DFT results

compound  space group  system  method  Weiss temperature θ from exchange constants fitted to HSE06 spin-configuration energies [K]
TiNbVO6  Pc  transition: either  HSE06 fit to orders  -7
NiCo2(AsO4)2  C2/m  transition: Néel  HSE06 fit to orders  -4